formula	symmetry	functional	net magnetization [μ_B/atom]
KLaBe4N4	P4/mcc, #124	r²SCAN	0.00
RbCu4S3	P4/mmm	r²SCAN	0.00
BaOs2Si2	I4/mmm, #139	GGA-PBE	0.00
BaP3	C2/m	r2SCAN+rVV10	0.00